Simulation summary

At the HISS level, an Si2=N• dangling bond near the Si3N4/polar GaN interfaces (2.4 Å into the amorphous Si3N4 from interface 2, the N face, (000-1), of GaN against Si3N4, total charge +1, reaction: N-H + H on an anion → bare N + H2) (remark: one path at one site in one model; not checked against measurements) shows an energy of the initial state relative to the neutral dangling bond alone, H2 in the gas and a hole at the valence edge of GaN of -4.03 eV and an energy of the transition state relative to the neutral dangling bond alone, H2 in the gas and a hole at the valence edge of GaN of -0.62 eV.